r2SCAN run on amorphous InGaZnO4 (cooled at 3 K/ps), O atom (bonded to 2 In, 1 Ga and 1 Zn; 3.27 Å from the defect) at an O vacancy holding one H (charge -1; as H on metal; the missing O was bonded to 1 Ga and 3 Zn; nearest metals Zn at 2.0 Å, Ga at 2.0 Å, In at 2.1 Å, Zn at 2.8 Å and Ga at 2.9 Å) (remark: not checked against measurements; a learned potential made the glass; metals trap two of the electrons, and in HSE06 such forms are almost never as stable as charge +1; without the cell's charged background, about 0.2 eV higher per unit of positive charge; with the core hole its sign may differ) finished: initial-state O 1s binding-energy shift (relative to its element's mean in the defect-free film) = -0.38 eV, initial-state O 1s binding-energy shift (relative to the same atom without the defect) = -0.30 eV